DFT results

Compound	Space group	Functional	Result
C22H24Cd2N10O12S2	P-1	HSE06	calculated minimum direct band gap 4.53 eV; calculated E_g (with SOC) 4.53 eV
F2 Li1 Nb1 O2	P21/c	HSE06	calculated minimum direct band gap 5.18 eV; calculated E_g (with SOC) 5.09 eV
AlHBr4	C2/c	HSE06	calculated minimum direct band gap 4.98 eV; calculated E_g (with SOC) 4.91 eV
Y4Zr3O12	P1	HSE06	calculated minimum direct band gap 6.03 eV; calculated E_g (with SOC) 5.93 eV
C15H10BF2N3O2	P-1	HSE06	calculated minimum direct band gap 2.15 eV; calculated E_g (with SOC) 2.15 eV
Li6 Mn1 S4	P42/nmc	HSE06	calculated minimum direct band gap 3.87 eV
C1 K1 N5 O1	P21/c	HSE06	calculated minimum direct band gap 2.41 eV; calculated E_g (with SOC) 2.41 eV
MnPtI6	P-31m	r2SCAN+U+rVV10	calculated minimum direct band gap 1.06 eV; calculated E_g (with SOC) 0.73 eV
Ba1 Mn3 O14 P4	P21/c	HSE06	calculated minimum direct band gap 5.38 eV
Ba2SrTeO6	R-3	HSE06	calculated minimum direct band gap 5.41 eV; calculated E_g (with SOC) 5.29 eV; calculated E_g^dir (with SOC) 5.41 eV
C11H20Cl3NO3	P21	HSE06	calculated minimum direct band gap 5.78 eV; calculated E_g (with SOC) 5.78 eV
As1 K1 Te3 Zn1	P21/m	r2SCAN+rVV10	calculated minimum direct band gap 1.36 eV; calculated E_g (with SOC) 1.14 eV